First-principles data

Q: What does RPA@r2SCAN give for V3PtB4 (Pmmm)?
A: The formation enthalpy is -0.7 eV atom⁻¹.